Simulation summary

| Crystal | Symmetry | System | Theory | Remark | Result |
|---|---|---|---|---|---|
| amorphous In-Ga oxide (In:Ga = 3:1) | - | In atom (bonded to 6 O; 3.06 Å from the defect) at interstitial H (charge -1; as H on metal; nearest metals In at 1.8 Å, In at 2.1 Å, In at 3.1 Å, In at 3.5 Å and In at 3.7 Å) | r²SCAN | not checked against measurements; a learned potential made the glass; usually not the lowest form at this charge; without the cell's charged background, about 0.2 eV higher per unit of positive charge; with the core hole its sign may differ | In 1s BE shift (initial state only) vs. mean In BE of the defect-free film -0.39 eV; defect-induced initial-state shift in the In 1s binding energy of the same atom 0.20 eV |
| one Br atom on freestanding O-doped porous graphene (one C₆ ring removed, O substituting for the 6 rim atoms) | - | - | r²SCAN+rVV10 | r2SCAN+rVV10 missed the one such barrier measured; the atom probably desorbs more easily than it passes | through-sheet diffusion barrier measured from the landing position 1.32 eV |
| 4H-SiC | - | La at the Si position (La_Si), at the 2a Wyckoff position with 4 C nearest neighbours, average distance 1.88 Å | HSE | not checked against measurements | E_ZPL (electron capture, initial charge 0) 2.07 eV; relaxation energy for electron capture in charge state 0 0.46 eV; average phonon energy for electron capture in charge state 0 69 meV; lower bound on the electron–phonon coupling strength (Huang–Rhys S) for electron capture at defect charge 0 6.7; classical nonradiative multiphonon (NMP) barrier for electron capture in charge state 0 1.40 eV; PL band maximum ħω_max for radiative capture of a CBM electron in charge state 0 1.61 eV |
| Ni3Sn-type LaAl3 | P63/mmc | r2SCAN structure | HSE06 + Boltzmann transport with a constant relaxation time | the same calculation in r2SCAN missed its lab check on Hall coefficients for a constant mean free path; the mean Hall coefficient's sign depends on the scattering that is assumed; so anisotropic that a polycrystal's value can lie far from the mean | low-field Hall coefficient R0 for H ∥ a at T = 295 K 5.24 ×10⁻¹⁰ m³/C; low-field ordinary Hall coefficient RH at 295 K for B ∥ c 3.65 ×10⁻¹⁰ m³/C; orientationally averaged weak-field ordinary Hall coefficient at 295 K 4.71 ×10⁻¹⁰ m³/C |
| one silver atom on an unsupported 1H-phase WS₂ monolayer with one sulfur vacancy on the upper side | - | - | HSE06+rVV10 on r²SCAN+rVV10 geometries | the same calculation in r2SCAN+rVV10 missed its lab check | binding energy at the most stable site, relative to the free atom (positive = bound) 2.35 eV; saddle-point energy for permeation relative to the free atom 4.82 eV; energy relative to an adatom on the pristine sheet at its deepest site -1.78 eV; energy change from an adatom on the pristine sheet to the transition state for crossing the sheet 5.39 eV |
| unsupported (110) nanosheet comprising 6 cationic layers of t-ZrO₂ (P42/nmc) | - | indexed with a = 3.6 Å, b = 3.6 Å, c = 5.2 Å, O adatoms in a peroxo configuration, 1 per 26 Å² cell on each face | one-shot HSE06 on r²SCAN+rVV10 orbitals and geometries | this method missed its lab check; it may have no barrier to the lower form; only metastable; the k-mesh can miss a band edge | IE from the bulk valence band edge (two-face mean) 8.81 eV |
| ZrOs | Pm-3m | r2SCAN structure | HSE | - | mean Fermi velocity vF 9.86 ×10⁵ m/s |
| amorphous InGaZnO4 of low density (4.75 g/cm³) | - | O atom (bonded to 2 In and 1 Zn at 1.89 to 2.11 Å), defect-free, quenched sample 8 | LAK on r²SCAN geometries | such values missed their lab check; a learned potential made the glass | ¹⁷O C_Q 3.84 MHz |